Simulation summary

| Compound | Space group | System | Theory | Remark | Magnetic moment per atom [μB/atom] |
|---|---|---|---|---|---|
| TaFeTe2 | No. 156 | - | rVV10 | - | 0.22 |
| RuB | - | (11-20) film, about 7 Å thick, with Fe for the outermost Ru | DFT-r2SCAN | - | 0.37 |
| MgMnRhPt | No. 216 | (110) surface, 4.3 Å thick film | DFT-PBEsol | - | 1.00 |
| KCrOsO6 | No. 149 | (11-20) surface, 10.2 Å thick film | DFT-HSE06 | not the ground state | 0.22 |
| MnFe4Ni5 | P4/m | (110) surface, 11.7 Å film | DFT-r2SCAN | - | 1.93 |
| Mn2Ga2Si | - | (0001) slab, ≈10-Å-thick layer, indices in the ordered crystal's lattice basis | WC | - | 0.76 |
| CrRh4 | No. 87 | - | PBEsol+SOC | - | 0.26 |
| PtPd3Ni4 | I4/mmm | - | DFT-PBEsol | - | 0.53 |
| EuCdSn | No. 186 | (10-10) surface, 4.2 Å thick film | DFT-PBEsol | - | 2.37 |
| Pt3Ni | No. 47 | - | r²SCAN+rVV10 | - | 0.54 |
| CsMnInCl6 | No. 149 | - | vdW-DF2 | - | 0.56 |
| AuCoF6 | No. 2 | - | HSE12 | - | 0.50 |